amorphous In-Zn-O with In:Zn = 2:1, In atom (bonded to 6 O at 2.07 to 2.42 Å), melt-quench model no. 8, without defects; DFT (r2SCAN) (remark: such values missed their lab check, which had only other elements; a learned potential made the glass); ¹¹⁵In C_Q: 166 MHz; quadrupolar asymmetry: 0.77
m-ZrO2, defect pair of a germanium-on-zirconium substitution and a strontium-on-zirconium substitution (GeZr–SrZr), charge -1, spin 1/2, about C1 symmetry, nucleus: Ge with 6 O at 1.85 to 2.05 Å, part of the defect, 2.92 Å from the atom with the most spin; PBEsol on HSE06 geometries (remark: this charge is never the stable one; the isotropic part lacks core polarization); isotropic ⁷³Ge hyperfine constant: 6.53 MHz; anisotropic ⁷³Ge hyperfine coupling constant b (A∥ = a + 2b): 0.14 MHz
a Ge dangling bond (backed by two Ge and one O) near the interface of GeO2 on Ge(001), 0.9 Å into the Ge from interface 1, total charge 0, reaction: Ge-F + H2O → Ge-OH + HF; HISS (remark: one path at one site in one model; more than one step, with one saddle converged; not checked against measurements); transition state (TS) energy with the non-interacting neutral passivated defect and H2O gas molecule as the reference: 0.92 eV
ordered Hf0.5Zr0.5O2 (space group No. 4), cadmium-on-hafnium substitution (CdHf), chemically ordered alloy; DFT (r2SCAN) (remark: this charge state isn't settled); shortest Cd–O separation, defect charge +1: 2.11 Å; magnitude of the Cd displacement from its lattice site for defect charge +1: 0.07 Å
CoCl2(10-14) with a single extra CoCl2 formula unit, ligand transfer Cl* + Hacac → acac* + HCl, which hands acac to the added Co atom (originally bonded to 4 Cl), simulation cell with a 1.49 nm² cross-section parallel to the surface; rev-vdW-DF2//r2SCAN+rVV10 (remark: not checked against measurements); initial-state adsorption energy E_ads (negative values indicate binding): -1.29 eV; net reaction energy including product desorption, relative to the separated reactants: -0.54 eV; reaction energy from the separated reactants to the adsorbed products, before desorption: -0.81 eV; product desorption energy: 0.27 eV
NiAl (space group No. 221), randomly distributed substitutional Zn on Al sites, Al-site fraction 50%, overall site fraction 25.0/100; r2SCAN on PBEsol geometries; approx. Ni share of PDOS(EF): 89 %; approx. Al share of PDOS(EF): 3 %; approx. Zn share of PDOS(EF): 7 %
gas-phase abstraction Mo(PhMe)2 + H → Mo(cyclo[C(CH2)CHCHCHCHCH])(PhMe) + H2; transition-state theory with Eckart tunneling on PBE0-D3(BJ)//ωB97X-D3(BJ) (remark: not checked against measurements); log10 of the high-pressure-limit rate constant (cm³ molecule⁻¹ s⁻¹) at 100 °C: -12.8; log10 of the high-pressure-limit rate constant (cm³ molecule⁻¹ s⁻¹) at 200 °C: -12.3; log10 of the high-pressure-limit rate constant (cm³ molecule⁻¹ s⁻¹) at 300 °C: -12.0; log10 of the high-pressure-limit rate constant (cm³ molecule⁻¹ s⁻¹) at 400 °C: -11.7
diamond-cubic Ge, defect pair of carbon at a substitutional site and gallium at a substitutional site (CGe–GaGe), at the measured lattice, charge -1, C3v symmetry, local vibrational mode: the 2nd highest of 2; DFT (r2SCAN); mode kinetic energy fraction on the defect C: 0.94; fractional contribution to the mode kinetic energy from a Ga neighbour 2.12 Å away from the C of the defect: 0.03; angular deviation from ⟨111⟩ of the motion of the carbon atom in the defect: 1 °
a-InGaZnO4 (6.9 OH/nm²), band of the Ga-O stretch of OH bonded to Ga (mixed with the rock of CH3 bonded to Ga; the higher in wavenumber of 2 such; one mode per cell) at the reacting site before the step O-GaMe2* + H2O → O-GaMe(OH)* + CH4 (earlier: GaMe3 binds at O-H and loses Me as CH4), cell covering 1.2 square nanometres; DFT (PBEsol) (remark: one small patch, and a learned potential made the glass); mean internuclear distance r of the bonds taking part in the stretch: 1.782 Å
reaction Ti(N(CH3)2)2Cl2* → Ti(N(CH3)2)Cl2* + N(CH3)2* on Al-terminated γ-TiAl(110) precovered with 7.3 Cl per nm², 1.37 nm² of surface per periodic cell; harmonic transition-state theory on RPBE//rev-vdW-DF2 (remark: the layer has a lower arrangement that the search missed; the surface itself rearranges; counts from the reactant's rearranged layer; the top may be too high, as its layer is in a higher form than the reactant's; the search may have missed a lower arrangement of the layer; may include a further rebuilding of the surface; the layer is metastable; any barrier to entering the layer is left out; may be too fast, as any rise to the separated fragments isn't counted); log₁₀ of the reaction probability per gas-surface collision at 300 °C, without blocking by the layer: -35.4
Ga2O3 in the amorphous phase, O atom (of a hydroxyl; neighbours Ga at 1.87 Å (which has 4 O), Ga at 1.98 Å (5 O); H at 0.967 Å; 0.97 Å from the defect) at interstitial H (charge +1; as a hydroxyl; nearest metals Ga at 2.4 Å, Ga at 2.4 Å, Ga at 2.8 Å, Ga at 3.0 Å and Ga at 3.3 Å), broadened by 1 eV, energy scale aligned to the experimental peak of ZnO; r2SCAN with half a core hole (remark: not checked against measurements; a learned potential made the glass); O K-edge XAS peak cross-section (1st of 5 peaks): 1.14 Mb; O K-edge absorption cross section at the 2nd of 5 peaks: 1.07 Mb; σ_abs at the 3rd of 5 O K-edge peaks: 1.08 Mb; σ_abs at the 4th of 5 O K-edge maxima: 0.80 Mb; σ_abs at the 5th of 5 O K-edge maxima: 0.57 Mb
reaction Ru(chd)(CO)3* → Ru(CO)3* + chd* on Ru(10-15) precovered with 5.9 O per nm², 1.69 nm² cell, chd: 1,3-cyclohexadiene; optB88-vdW//rev-vdW-DF2 (remark: the same calculation in rev-vdW-DF2 missed its lab check on clean surfaces' barriers; the barrier may be far too high, as the path may not begin at the reactant's lowest pose; the layer rearranges into a higher form than its reference, and a lower one may exist; the search may have missed a lower arrangement of the layer; the clean surface was searched harder than the layer; DFT didn't follow the whole path; it binds differently on the clean surface; the clean surface's value is doubtful); ΔETS relative to the clean surface (gas-phase reference for both): 2.02 eV